Calculated properties

At the mBEEF level, Ti₂PdPt (C2/m) (remark: doubtful: it includes the strain energy of another functional's geometry) shows a mixing energy relative to TiPt and TiPd in the Pmma structure of -10.95 meV/atom.